| Crystal | System | Functional | Remark | Activation barrier (from the adsorbed state) [eV] | Transition-state energy (relative to the separated reactants) [eV] | Reverse barrier (from the adsorbed products) [eV] | Overall barrier (largest rise from any state to a later one, desorption included) [eV] |
|---|---|---|---|---|---|---|---|
| α-cristobalite SiO2(101) slab with 4.9 single Si–OH groups per square nanometer of surface | reaction Y-O-H* + ZrCl4 → Y-O-ZrCl3* + HCl (next cycle's ligand exchange; following O-H* + YCp3 → O-Y(C5H5)2* + CpH and then O-Y(C5H5)2* + H2O → O-Y(C5H5)(OH)* + CpH and then O-Y(C5H5)(OH)* + H2O → O-Y(OH)2* + CpH; the grafted Y is bonded to three O and one OH of the surface), simulation cell of area 1.63 nm² | r²SCAN+rVV10 | this method missed its lab check on barriers; a surface group had already gained or lost an atom, unlike in the equation; the starting fragment isn't quite the equation's | 1.22 | -1.33 | 0.03 | 1.83 |